When the reaction Ir(EtCp)(chd)* → Ir(chd)* + (EtCp)* on Ir(211) precovered with 1.6 (EtCp) per nm² (1.82 nm² cell, chd: 1,3-cyclohexadiene) is calculated with r2SCAN+rVV10//rev-vdW-DF2 (remark: the same calculation in rev-vdW-DF2 missed its lab check on clean surfaces' barriers; the barrier may be far too high, as the path may not begin at the reactant's lowest pose; it binds differently on the clean surface), the change in transition-state energy from the clean surface, with both energies relative to the gas is 2.62 eV.

We ran rev-vdW-DF2 on the surface reaction Si₃H₈(ads) → SiH₃SiH₂SiH₂(ads) + H(ads) on Co/Si-terminated CoSi(100) initially covered with CH₂CHCH₂ at 3.4 per nm² (1.17 nm² cell) (remark: this method missed its lab check on clean surfaces' barriers; the layer rearranges into a higher form than its reference, and a lower one may exist; the clean surface's value is doubtful) and found that its change in transition-state energy from the clean surface, with both energies relative to the gas is 1.66 eV.

We ran rev-vdW-DF2 on the dissociation of adsorbed H₂O into adsorbed OH and H on the Rh(111) surface precovered with 1.9 MeCp ligands per nm² (1.57 nm² cell) (remark: this method missed its lab check on clean surfaces' barriers; it binds differently on the clean surface; the clean surface's cell may differ in width) and found that its change in transition-state energy from the clean surface, with both energies relative to the gas is -0.08 eV.

When the reaction SiHCl₃* → SiCl₃* + H* on Si-terminated Mo₃Si(110) precovered with 3.7 N(CH₃)₂ per nm² (1.35 nm² cell) is calculated with r2SCAN+rVV10//rev-vdW-DF2 (remark: the same calculation in rev-vdW-DF2 missed its lab check on clean surfaces' barriers; the layer rearranges into a higher form than its reference, and a lower one may exist; the search may have missed a lower arrangement of the layer; it binds differently on the clean surface; the clean surface's value is doubtful), the change in transition-state energy from the clean surface, with both energies relative to the gas is 0.67 eV.

When the reaction Ti(CH3CH(CH3)O)4* → Ti(CH3CH(CH3)O)3(CH3C(CH3)O)* + H* on Si-terminated C54-TiSi2(111) precovered with 2.8 CH3CH(CH3)O per nm² (1.82 nm² cell) is calculated with RPBE//rev-vdW-DF2 (remark: the surface itself rearranges; the search may have missed a lower arrangement of the layer; it binds differently on the clean surface), the change in transition-state energy from the clean surface, with both energies relative to the gas is 0.84 eV.

When the surface step Al(CH₃)₂Cl(ads) → Al(CH₃)Cl(ads) + CH₃(ads) on Al/Ir-terminated IrAl(110) with a preadsorbed CH₃ coverage of 7.8 nm⁻² (1.02 nm² cell) is calculated with optB88-vdW//rev-vdW-DF2 (remark: the same calculation in rev-vdW-DF2 missed its lab check on clean surfaces' barriers; the barrier may be too high, as the path starts above the reactants' lowest state; a structure isn't fully relaxed; it binds differently on the clean surface; the clean surface's value is doubtful), the change in transition-state energy from the clean surface, with both energies relative to the gas is 3.66 eV.

When H transfer to the surface (Si₂H₆* → SiH₃SiH₂* + H*) on the Si-terminated (112) slab of tetragonal WSi₂ with a preadsorbed F layer of 16.9 atoms nm⁻² (1.24 nm² cell) is calculated with RPBE//rev-vdW-DF2 (remark: the layer has a lower arrangement that the search missed; the surface itself rearranges; counts from the reactant's rearranged layer; the top may be too high, as its layer is in a higher form than the reactant's; may include a further rebuilding of the surface; it binds differently on the clean surface), the change in transition-state energy from the clean surface, with both energies relative to the gas is 1.78 eV.

When the reaction Rh(PF3)* → Rh* + PF3* on Al/Rh-terminated RhAl(110) precovered with 7.9 P per nm² (1.01 nm² cell) is calculated with RPBE//rev-vdW-DF2 (remark: the layer has a lower arrangement that the search missed; the surface itself rearranges; counts from the reactant's rearranged layer; the top may be too high, as its layer is in a higher form than the reactant's; the search may have missed a lower arrangement of the layer; the barrier may be too low, as DFT didn't follow the whole path; it binds differently on the clean surface), the change in transition-state energy from the clean surface, with both energies relative to the gas is -0.39 eV.

We ran RPBE//rev-vdW-DF2 on the reaction Si2H6* → 2 SiH3* on Si-terminated CoSi2(111) precovered with 0.7 iPr-dad per nm² (1.49 nm² cell, iPr-dad: 1,4-diisopropyl-1,4-diazabutadiene) (remark: the clean surface's cell may differ in width) and found that its change in transition-state energy from the clean surface, with both energies relative to the gas is 0.04 eV.

When the reaction (CH3)2NNH2* → CH3N(CH2)NH2* + H* on Ru(0001) precovered with 9.8 NH per nm² (1.02 nm² cell) is calculated with r2SCAN+rVV10//rev-vdW-DF2 (remark: the same calculation in rev-vdW-DF2 missed its lab check on clean surfaces' barriers; the layer rearranges into a higher form than its reference, and a lower one may exist; it binds differently on the clean surface), the change in transition-state energy from the clean surface, with both energies relative to the gas is 1.62 eV.

When the reaction SiH3CH3* → SiH2CH3* + H* on Si-terminated MnP-type RhSi(011) (axes b < a < c) precovered with 8.8 CH3 per nm² (1.58 nm² cell) is calculated with optB88-vdW//rev-vdW-DF2 (remark: the same calculation in rev-vdW-DF2 missed its lab check on clean surfaces' barriers; the layer has a lower arrangement that the search missed; the barrier may be too high, as the path starts above the reactants' lowest state; counts from the reactant's rearranged layer; the top may be too high, as its layer is in a higher form than the reactant's; the search may have missed a lower arrangement of the layer; it binds differently on the clean surface), the change in transition-state energy from the clean surface, with both energies relative to the gas is 1.46 eV.

We ran optB88-vdW//rev-vdW-DF2 on the reaction Pt(CH3)3(Cp)* → Pt(CH3)3* + (Cp)* on Si-terminated PtSi(011) (axes b < a < c) precovered with 3.8 CH3 per nm² (1.58 nm² cell) (remark: the same calculation in rev-vdW-DF2 missed its lab check on clean surfaces' barriers; the barrier may be too high, as the path starts above the reactants' lowest state; the saddle has no imaginary mode on a rigid slab; the clean surface's value is doubtful; it binds differently on the clean surface; further bonds break past the saddle) and found that its change in transition-state energy from the clean surface, with both energies relative to the gas is -0.43 eV.

When the reaction (Cp)* → cyclo[CCHCHCHCH]* + H* on Si-terminated NiSi2(111) precovered with 7.8 O per nm² (1.15 nm² cell) is calculated with r2SCAN+rVV10//rev-vdW-DF2 (remark: the same calculation in rev-vdW-DF2 missed its lab check on clean surfaces' barriers; the layer has a lower arrangement that the search missed; the surface itself rearranges; counts from the reactant's rearranged layer; the search may have missed a lower arrangement of the layer; may include a further rebuilding of the surface), the change in transition-state energy from the clean surface, with both energies relative to the gas is 0.23 eV.

We ran r2SCAN+rVV10//rev-vdW-DF2 on the reaction Al(CH3CH(CH2)CH3)3* → Al(CH3CH(CH2)CH3)2* + CH3CH(CH2)CH3* on Al-terminated RuAl(100) precovered with 1.9 Me-amd per nm² (1.61 nm² cell, Me-amd: N,N'-dimethylacetamidinate) (remark: the same calculation in rev-vdW-DF2 missed its lab check on clean surfaces' barriers; the barrier may be far too high, as the path may not begin at the reactant's lowest pose; the saddle has no imaginary mode on a rigid slab; the clean surface was searched harder than the layer) and found that its change in transition-state energy from the clean surface, with both energies relative to the gas is 0.05 eV.

We ran optB88-vdW//rev-vdW-DF2 on the reaction H₂* → 2 H* on Si-terminated tetragonal MoSi₂(112) precovered with 8.1 Cl per nm² (1.24 nm² cell) (remark: the same calculation in rev-vdW-DF2 missed its lab check on clean surfaces' barriers; the layer has a lower arrangement that the search missed; the surface itself rearranges; counts from the reactant's rearranged layer; may include a further rebuilding of the surface; DFT didn't follow the whole path; it binds differently on the clean surface) and found that its change in transition-state energy from the clean surface, with both energies relative to the gas is 0.15 eV.

When the reaction AlH3(N(CH3)3)* → AlH2(N(CH3)3)* + H* on Al-terminated θ-CuAl2(001) precovered with 6.2 I per nm² (1.46 nm² cell) is calculated with RPBE//rev-vdW-DF2 (remark: it binds differently on the clean surface), the change in transition-state energy from the clean surface, with both energies relative to the gas is 1.28 eV.

We ran rev-vdW-DF2 on SiH₂Cl₂(ad) → SiHCl₂(ad) + H(ad) on Ni-terminated δ-Ni₂Si(100) (axis lengths b < a < c) with Ni precoverage 22.9 nm⁻² (1.05 nm² cell) (remark: this method missed its lab check on clean surfaces' barriers; the saddle is mainly another motion than the bond's breaking; it binds differently on the clean surface) and found that its change in transition-state energy from the clean surface, with both energies relative to the gas is 0.87 eV.

We ran optB88-vdW//rev-vdW-DF2 on the reaction Ni(dmap)2* → Ni(CH3N(CH3)CH2C(CH3)O)(dmap)* + H* on Ni/Si-terminated NiSi(111) precovered with 1.3 dmap per nm² (1.54 nm² cell, dmap: 1-dimethylamino-2-propoxide) (remark: the same calculation in rev-vdW-DF2 missed its lab check on clean surfaces' barriers; the barrier may be far too high, as the path may not begin at the reactant's lowest pose; the clean surface was searched harder than the layer) and found that its change in transition-state energy from the clean surface, with both energies relative to the gas is 0.53 eV.

We ran RPBE//rev-vdW-DF2 on the reaction (CH₃)₃CNH₂* → CH₃C(CH₂)(CH₃)NH₂* + H* on Mo(110) with 1.1 toluene per nm² preadsorbed (1.75 nm² cell) (remark: the clean surface's cell may differ in width) and found that its change in transition-state energy from the clean surface, with both energies relative to the gas is 0.29 eV.

When the reaction SiH4* → SiH3* + H* on Si-terminated NbSi2(10-12) precovered with 13.7 Si per nm² (1.53 nm² cell) is calculated with r2SCAN+rVV10//rev-vdW-DF2 (remark: the same calculation in rev-vdW-DF2 missed its lab check on clean surfaces' barriers; the layer has a lower arrangement that the search missed; it binds differently on the clean surface), the change in transition-state energy from the clean surface, with both energies relative to the gas is 1.16 eV.

When the reaction Ni(iPr-amd)2* → Ni(CH₃CH(CH₃)NC(CH₃)NC(CH₃)CH₃)(iPr-amd)* + H* on Al/Ni-terminated NiAl(110) precovered with 4.9 C₂H₅ per nm² (1.64 nm² cell, iPr-amd: N,N'-diisopropylacetamidinate) is calculated with RPBE//rev-vdW-DF2 (remark: the barrier may be too high, as the path starts above the reactants' lowest state; the clean surface was searched harder than the layer; it binds differently on the clean surface), the change in transition-state energy from the clean surface, with both energies relative to the gas is 1.00 eV.

When the reaction AlH3(N(CH3)3)* → AlH2(N(CH3)3)* + H* on Al-terminated γ-TiAl(110) precovered with 7.3 Br per nm² (1.37 nm² cell) is calculated with rev-vdW-DF2 (remark: this method missed its lab check on clean surfaces' barriers; the layer has a lower arrangement that the search missed; the surface itself rearranges; counts from the reactant's rearranged layer; the top may be too high, as its layer is in a higher form than the reactant's; may include a further rebuilding of the surface; it binds differently on the clean surface), the change in transition-state energy from the clean surface, with both energies relative to the gas is -0.08 eV.

We ran r2SCAN+rVV10//rev-vdW-DF2 on the reaction IrCl3* + Si* → IrCl2* + SiCl* on Si-terminated IrSi(011) (axes b < a < c) precovered with 7.6 Si per nm² (1.57 nm² cell) (remark: the same calculation in rev-vdW-DF2 missed its lab check on clean surfaces' barriers; the surface itself rearranges; the clean surface was searched harder than the layer; the clean surface's value is doubtful) and found that its change in transition-state energy from the clean surface, with both energies relative to the gas is -1.06 eV.

When the reaction TaI₅* → TaI₄* + I* on Si-terminated TaSi₂(101̄2) precovered with 6.5 CH₃ per nm² (1.53 nm² cell) is calculated with RPBE//rev-vdW-DF2 (remark: the surface itself rearranges; the clean surface was searched harder than the layer; it binds differently on the clean surface; the clean surface's value is doubtful), the change in transition-state energy from the clean surface, with both energies relative to the gas is 1.26 eV.